Computed values

At the DFT (LDA) level, hafnium monosulfide [I41md] (-3% biaxial strain parallel to (001)) (remark: without LO-TO splitting) shows a highest-frequency Γ mode without LO–TO splitting of 380 cm⁻¹.

According to DFT-PBEsol, TiNbSi2As2 [P4mm] (remark: without LO-TO splitting) has a highest-frequency Γ mode without LO–TO splitting of 425 cm⁻¹.